First-principles data

We ran DFT (PBEsol) on a sheet of GeSb2SeTe3 (+2.4% biaxial strain in its plane) and found that its strain energy Es is 8.026 meV per atom and its mean in-plane 2D stress (positive = tensile) is 2.454 N/m.